DFT results

The (11-20) facet of intermetallic FePtNi (space group P3m1, trigonal) (4.0 Å film) was studied in DFT (PBEsol), where its WF equals 4.8 eV.
A neutral B(i) center in rhenium nitride Re2N (space group P63/mmc, hexagonal) (24-atom cell, N-rich) was studied in MACE-MPA-0 (machine-learned potential), where its formation energy equals 1.5 eV.